At the PBEsol ΔSCF on r²SCAN+rVV10 geometries level, a Cl atom (no bond to the surface; accepting 3 H bonds from O) of reacted HCl (split into Cl (with no bond to the surface) and H (on O)) on surface-hydroxylated (0001) α-Al2O3 (areal density of bridging OH = 15.3 nm⁻²) (coverage 0.73 per nm²) (remark: its lab check passed, but had no case like this; other products may be lower) shows a Cl 2p3/2 BE (vs. E_vac of the adsorbate-free surface, one-point calibration to experiment) of 201.95 eV.

At the r²SCAN ΔSCF on r²SCAN+rVV10 geometries level, a Cl atom (in Cl2Sn; bonded to Sn, and to Si of the surface; one of 2 alike) of reacted SnCl4 (split into Cl2Sn (on Si) and 2 × Cl (on Si)) on bare Si(100) in the p(2×2) buckled-dimer reconstruction (coverage 0.85 per nm²) (remark: its lab check passed, but had no case like this; other products may be lower) shows a Cl 2p3/2 BE (vs. E_vac of the adsorbate-free surface, one-point calibration to experiment) of 204.27 eV.